First-principles data

Crystal & System & Functional & Remark & Reaction threshold energy from thermochemistry at 0 K [eV] \\
\hline
the gas-phase dissociative ionization e⁻ + FNO2 → FNO + O⁺ + 2 e⁻ & - & PBE0-D3(BJ)//ωB97X-D3(BJ) & not checked against measurements & 16.95 \\
gas-phase dissociative electron attachment e⁻ + SiHMe2Cl → SiHMe2⁻ + Cl & - & CCSD(T)//ωB97X-D3(BJ) & not checked against measurements & 3.95 \\
gas-phase dissociative ionization e⁻ + Zr(NH2)(NMe2) → Zr(NH2)⁺ + NMe2 + 2 e⁻ & - & ωB97M-V//ωB97X-D3(BJ) & not checked against measurements; a ground state's spin is unsure; spin-contaminated & 9.78 \\
gas-phase dissociative electron attachment e⁻ + GeCl(NMe2)2 → GeCl(NMe2) + NMe2⁻ & - & r²SCAN-D4//ωB97X-D3(BJ) & not checked against measurements & 0.50 \\
gas-phase dissociative electron attachment e⁻ + WCp(CO)(NO) → WCp(CO) + NO⁻ & - & r²SCAN-D4//ωB97X-D3(BJ) & not checked against measurements; the double hybrid and the other functionals disagree; a ground state's spin is unsure & 3.98 \\
gas-phase dissociative ionization e⁻ + BMe3(NCMe) → BMe2(NCMe)⁺ + CH3 + 2 e⁻ & NCMe: acetonitrile & CCSD(T)//ωB97X-D3(BJ) & not checked against measurements & 8.47 \\
PH2⁻ + NH2 channel of dissociative attachment to PH2(NH2) in the gas phase & - & PBE0-D3(BJ)//ωB97X-D3(BJ) & not checked against measurements & 1.98 \\
electron-impact ion-pair formation from gas-phase RuF(CO)4 giving Ru(CO)4⁺ and F⁻ & - & ωB97M-V//ωB97X-D3(BJ) & not checked against measurements & 7.40 \\
gas-phase dissociative ionization e⁻ + BMe2(NHtBu) → BMe2 + NHtBu⁺ (rearranged) + 2 e⁻ & - & PBE0-D3(BJ)//ωB97X-D3(BJ) & not checked against measurements & 10.27 \\
electron-impact ion-pair formation from gas-phase IrH2F giving IrH2⁺ and F⁻ & - & B2GP-PLYP-D3(BJ)//ωB97X-D3(BJ) & not checked against measurements & 9.42 \\
the gas-phase dissociative electron attachment e⁻ + SrF2 → SrF⁻ + F & - & B2GP-PLYP-D3(BJ)//ωB97X-D3(BJ) & not checked against measurements & 4.94 \\
gas-phase ion-pair formation e⁻ + Ti(NEtMe)4 → Ti(NEtMe)3⁺ (rearranged) + NEtMe⁻ + e⁻ & - & r²SCAN-D4//ωB97X-D3(BJ) & not checked against measurements & 7.83 \\
gas-phase dissociative electron attachment e⁻ + Mo(NtBu)2Br → Mo(NtBu)2⁻ + Br & - & B2GP-PLYP-D3(BJ)//ωB97X-D3(BJ) & not checked against measurements; spin-contaminated & 3.16 \\
Os⁻ production from gas-phase OsCl by electron attachment with Cl atom loss & - & CCSD(T)//ωB97X-D3(BJ) & not checked against measurements; includes a large, rough spin-orbit shift & 2.47 \\
gas-phase electron-impact dissociative ionization e + SiClBr2 → SiClBr⁺ + Br + 2e & - & B2GP-PLYP-D3(BJ)//ωB97X-D3(BJ) & not checked against measurements & 11.50 \\
electron-impact ion-pair formation from gas-phase AuCl(CO) giving Au(CO)⁺ and Cl⁻ & - & r²SCAN-D4//ωB97X-D3(BJ) & not checked against measurements & 9.01 \\
gas-phase dissociative electron attachment e⁻ + Ta(NtBu)(NEtMe)3 → Ta(NtBu)(NEtMe)2⁻ + NEtMe & - & ωB97M-V//ωB97X-D3(BJ) & not checked against measurements & 3.46 \\
the gas-phase dissociative ionization e⁻ + COS → CO + S⁺ + 2 e⁻ & - & r²SCAN-D4//ωB97X-D3(BJ) & not checked against measurements & 14.02 \\
the gas-phase dissociative ionization e⁻ + FeCl2(CO)3 → FeCl2(CO)2⁺ + CO + 2 e⁻ & - & PBE0-D3(BJ)//ωB97X-D3(BJ) & not checked against measurements; a ground state's spin is unsure & 9.15 \\
the gas-phase dissociative electron attachment e⁻ + Mg(NCO)2 → Mg(NCO) + NCO⁻ & - & r²SCAN-D4//ωB97X-D3(BJ) & not checked against measurements & 1.22 \\
the gas-phase dissociative ionization e⁻ + CuCp(NCMe) → CuCp⁺ + MeCN + 2 e⁻ & NCMe: acetonitrile & ωB97M-V//ωB97X-D3(BJ) & not checked against measurements & 8.91 \\
gas-phase dissociative electron attachment e⁻ + Mn(MeCp)(CO) → Mn(MeCp)⁻ + CO & - & B2GP-PLYP-D3(BJ)//ωB97X-D3(BJ) & not checked against measurements; spin-contaminated & -0.42 \\
gas-phase ion-pair formation e⁻ + C6H5I → Ph⁺ + I⁻ + e⁻ & parent molecule: iodobenzene & CCSD(T)//ωB97X-D3(BJ) & not checked against measurements & 8.14 \\
the gas-phase dissociative electron attachment e⁻ + HtBu-amd → CH3C(NH)NC(CH3)3 + tBu⁻ & parent molecule: N,N'-di-tert-butylacetamidine & ωB97M-V//ωB97X-D3(BJ) & not checked against measurements & 3.43 \\
the gas-phase ion-pair formation e⁻ + CHF2O → HCOF⁺ + F⁻ + e⁻ & parent molecule: difluoromethoxy radical & B2GP-PLYP-D3(BJ)//ωB97X-D3(BJ) & not checked against measurements & 9.95 \\
NO⁺ + Ir⁻ ion-pair channel in gas-phase electron–Ir(NO) collisions & - & B2GP-PLYP-D3(BJ)//ωB97X-D3(BJ) & not checked against measurements; includes a large, rough spin-orbit shift & 11.24 \\
ion-pair production in the gas phase (e + CoBr(CO) → CO⁺ + CoBr⁻ + e) & - & B2GP-PLYP-D3(BJ)//ωB97X-D3(BJ) & not checked against measurements; a ground state's spin is unsure & 14.93 \\
dissociative attachment process e + SiOClBr → Br + SiOCl⁻ in the gas phase & - & CCSD(T)//ωB97X-D3(BJ) & not checked against measurements & 0.41 \\
dissociative attachment process e + SnH2Br → H + SnHBr⁻ in the gas phase & - & B2GP-PLYP-D3(BJ)//ωB97X-D3(BJ) & not checked against measurements & 0.03 \\
gas-phase dissociative electron attachment e⁻ + ZnMe(OH) → Zn(OH)⁻ + CH3 & - & r²SCAN-D4//ωB97X-D3(BJ) & not checked against measurements & 1.56 \\
CHF2⁻ + CHF channel of dissociative attachment to CHF2CHF in the gas phase & parent molecule: 1,2,2-trifluoroethyl radical & CCSD(T)//ωB97X-D3(BJ) & not checked against measurements & 2.98 \\
gas-phase dissociative electron attachment e⁻ + i-C4H10 → iBu⁻ + H & parent molecule: isobutane & PBE0-D3(BJ)//ωB97X-D3(BJ) & not checked against measurements & 4.23 \\